First-principles data

Al5Sb3Te3 (Pmm2, orthorhombic) / HSE06 / calculated direct gap E_g^dir 1.57 eV / calculated band gap with SOC 1.43 eV
LiTlO2 (I41/amd, tetragonal) / r²SCAN / incompressibility 86 GPa
AlSiCN (P3m1, trigonal) / r2SCAN+rVV10 / incompressibility 219 GPa
Ti2IrAl3 (P63/mmc, hexagonal) / r²SCAN / magnetic moment 0.4 Bohr magnetons per atom
Ti2MoGe2 (P4/mbm, tetragonal) / PBEsol+DMFT at 600 K with a fixed double counting, paramagnetic / calculated paramagnetic-phase band gap from dynamical mean-field theory 0.0 eV / m*/m_DFT from DMFT 1.15 / γ_DMFT per f.u. 4.7 mJ/(mol K²) / largest instantaneous local magnetic moment along one axis from DMFT 1.76 Bohr magnetons / largest PM-state long-lived site magnetic moment along one axis calculated with DMFT 0.09 Bohr magnetons
diiron silicide (P-3m1, trigonal) / r²SCAN / volume 11 Å3/atom
Sc6Ni2Ru (I4/mcm, tetragonal) / r²SCAN (remark: the magnetic order is undecided) / largest site-resolved magnetic moment 0.23 Bohr magnetons / magnetisation μ_0M 0.00 T / magnitude of the spin polarisation of the Fermi-level density of states 0.00 % / E(lowest non-FM order) − E(FM) -3 meV per magnetic atom
Y5Ru2O12 (C2/m, monoclinic) / r²SCAN / incompressibility 167 GPa
NaSi2N3 (Cmc21, orthorhombic) / HSE06 / calculated direct gap E_g^dir 5.83 eV
MnFeAl12 (Amm2, orthorhombic) / r²SCAN / G 71 GPa / tensile modulus 173 GPa
Mn2VGe (Fm-3m, cubic) / r²SCAN / magnetic moment 1.2 Bohr magnetons per atom
SrCu2In2 (C2/m, monoclinic) / r²SCAN / volume 23 Å3/atom